Computed values

cubic PbSiO₃ in Pm-3m, No. 221, N_O defect, 1 in every 24 substituted | optB88-vdW (remark: doubtful: it includes the strain energy of another functional's geometry) | substitution energy E_sub 4.66 eV
tetragonal CdAl₂Se₄ in I4₁/amd, No. 141, Hg_Cd defect, 1 in every 4 substituted | PET-OMAD-S (machine-learned potential) | substitution energy E_sub 0.70 eV
monoclinic Ta₃Nb₅N₈ in Pm, No. 6, Zr_Nb defect (site 1 of 5), 1 in every 10 substituted | GGA-PBEsol | substitution energy E_sub -1.07 eV
orthorhombic ScNbB₄ in Pmmm, No. 47, S_B defect (site 2 of 2), 1 in every 16 substituted | GGA-PBE | substitution energy E_sub 3.76 eV
trigonal CdBeSeTe in P3m1, No. 156, Sb_Te defect, 1 in every 9 substituted | SevenNet-0 (machine-learned potential) | substitution energy E_sub 1.02 eV
3C-SiC, Bi_Si defect, 1 in every 16 substituted | PBE+D3(BJ) (remark: doubtful: it includes the strain energy of another functional's geometry) | substitution energy E_sub 6.00 eV
cubic Na₃AgIn₂ in Fd-3m, No. 227, Au_Ag defect, 1 in every 4 substituted | PET-OMAD-S (machine-learned potential) | substitution energy E_sub -0.55 eV
rhombohedral Ge₅Si₉ in R3m, No. 160, As_Ge defect (site 4 of 5), 1 in every 15 substituted | r²SCAN | substitution energy E_sub 0.70 eV